First-principles data

Ru (space group P63/mmc), cleavage through a sheet of Cd on Ru sites in the (0001) plane, 3.95 Cd per nm² or 1 per 4 primitive cells of the plane, neutral cell, cut between atomic planes 2.13 Å apart by RPBE on rescaled r²SCAN geometries (remark: not checked against measurements; may be of another magnetic state) -> relaxed work of separation W_sep (both surfaces combined) 3.44 J/m²